Calculated properties

crystal & symmetry & method & result & expt. \\
\hline
Ba2CuTe2F2 & P-4m2 & r²SCAN+rVV10 & abs. cross section per particle volume (small sphere in water, 400–700 nm) 4.8 μm²/μm³; abs. cross section per particle volume (small sphere in water, 700–1350 nm) 5.9 μm²/μm³ & - \\
NpS2 & No. 225 & HSE06 & calculated minimum direct energy gap 2.39 eV & - \\
K2BaMnV2O8 & No. 164 & r²SCAN+U & VBM offset between the two spin channels 1.07 eV; absolute difference between majority- and minority-spin CBM energies 0.12 eV & - \\
Rb2NaMnF6 & No. 139 & r²SCAN+U & occupation n_4p per Rb atom 6.0; centroid of the occupied Rb 4p PDOS (E_VBM = 0) -8.92 eV; occupation n_3d per Mn atom 4.8; centroid of the occupied Mn 3d PDOS (E_VBM = 0) -3.84 eV; occupation n_2p per F atom 5.7; centroid of the occupied F 2p PDOS (E_VBM = 0) -3.51 eV & - \\
Tl2HfI4Br2 & No. 12 & r²SCAN+rVV10 & mean Bader atomic volume of thallium 33.4 Å³; mean Bader atomic volume of hafnium 13.3 Å³; mean Bader atomic volume of iodine 44.0 Å³; mean Bader atomic volume of bromine 35.7 Å³ & - \\
SrMnF6 & No. 166 & r²SCAN+U & shear modulus G 28.3 GPa; Young's modulus (Y) 74.5 GPa; ν 0.32; D_calc 4.30 g cm⁻³; bulk modulus −V(∂P/∂V) 67.7 GPa; elastic anisotropy index Aᵁ 0.60 & density 4.43 g/cm³ (BaGeF6 type, powder, X-ray density) \\
Y2RuPt3Ga4 & P-4m2 & r2SCAN & shear modulus G 32.6 GPa; Young's modulus (Y) 90.7 GPa; ν 0.39; D_calc 10.4 g cm⁻³; bulk modulus −V(∂P/∂V) 141 GPa; elastic anisotropy index Aᵁ 0.16 & - \\
Nb5Ru6Sb & No. 71 & r2SCAN & Im ε_inter at ħω = 0.5 eV 46; Im ε_inter at ħω = 0.75 eV 38; Im ε_inter at ħω = 1 eV 37; Im ε_inter at ħω = 1.25 eV 36; Im ε_inter at ħω = 1.5 eV 37; Im ε_inter at ħω = 2 eV 36 & - \\
TiMn & No. 221 & r2SCAN & net magnetization 0.47 μB per atom & - \\
SrCa2Al2Ge2 & No. 71 & r2SCAN & perceptual lightness L* 71; CIELAB a* 0.00; colour coordinate b* -1; C* value in CIELAB color space 1 & - \\
SrLaMnTiO6 & No. 7 & r²SCAN+U shifted to the HSE06 gap & principal refractive index at 589 nm (axis inclined 51° to c) 2.29; index of refraction along b at a wavelength of 589 nm 2.37; refractive index at 589 nm for light polarized at 15° to a 2.38 & - \\
Ni2S3 & No. 167 & r2SCAN & heat of formation -0.37 eV/atom & - \\